Simulation summary

Ni5GaP in No. 123 by r2SCAN → near-Fermi-level density of states (DOS, window half-width ≈ 0.2 eV) 0.168 states/eV per atom, isotropic shear modulus μ (Hill approximation) 99.85 GPa, modulus of elasticity (Hill average) 258.1 GPa, C11 314.9 GPa, C12 158.8 GPa, C13 149.8 GPa
Mg2Sc6O in No. 225, -4.5% (110) biaxial strain, out-of-plane dimension fixed by HSE12s → near-Fermi-level density of states (DOS, window half-width ≈ 0.2 eV) 0.718 states/eV per atom, E_strained − E_unstrained 49.34 meV/atom, average in-plane stress (tensile positive) -9.249 GPa
lanthanum monoarsenide in No. 221 by LDA → near-Fermi-level density of states (DOS, window half-width ≈ 0.2 eV) 0.535 states/eV per atom, average Fermi velocity 3.370 10⁵ m/s
platinum in No. 166 by OFR2 → near-Fermi-level density of states (DOS, window half-width ≈ 0.2 eV) 1.801 states/eV per atom, average Fermi velocity 3.584 10⁵ m/s
Mo3PtNi2 in No. 65, keeping the Fe3PtNi2 lattice by PBEsol → near-Fermi-level density of states (DOS, window half-width ≈ 0.2 eV) 0.859 states/eV per atom
V4CrRu in P4/mmm by MS0 → near-Fermi-level density of states (DOS, window half-width ≈ 0.2 eV) 0.561 states/eV per atom
Zr4O2SbS in No. 187 by r2SCAN → near-Fermi-level density of states (DOS, window half-width ≈ 0.2 eV) 0.487 states/eV per atom
Zr3Pt2Si4 in C2/m, +1.5% biaxial strain in the (010) plane, other dimensions held by TASK → near-Fermi-level density of states (DOS, window half-width ≈ 0.2 eV) 0.258 states/eV per atom